DFT results

Formula; Symmetry; Method; K_0 [GPa]
LaPdGaAl2; Imm2; PET-MAD-S 1.6 (machine-learned potential); 76